Sn₂ZrMo₂S₁₀ (#164) was studied in DFT-LDA (remark: doubtful: it includes the strain energy of another functional's geometry), where its formation energy from the elements equals -0.83 eV per atom.

Within r2SCAN meta-GGA, TaMoN₂ (#164) (remark: doubtful: it includes the strain energy of another functional's geometry) is found to have a formation energy from the elements of -0.79 eV per atom.

Within r2SCAN meta-GGA, Pt₄GeSi₃ (#160) (remark: doubtful: it includes the strain energy of another functional's geometry) is found to have a formation energy from the elements of -0.47 eV per atom.

Within r2SCAN meta-GGA, FeGa₂Te₄ (#111) (remark: not the ground state; doubtful: it includes the strain energy of another functional's geometry) is found to have a formation energy from the elements of -0.28 eV per atom.